Q: What does r²SCAN give for H6 Mg3 Mo1 [R-3, No. 148]?
A: The theoretical least direct gap is 1.51 eV.

Q: What does HSE06 give for Mg1 Mn1 O4 [C2221, No. 20]?
A: The theoretical least direct gap is 1.58 eV.